Computed values

Crystal, Space group, Method, Total-energy difference E − E_Cm [meV/atom]
ordered ZnS₀.₅Se₀.₅, R3m, GGA-PBEsol, -1.47
ordered Mg₀.₅Zn₀.₅O, P3m1, GGA-PBEsol, -1.40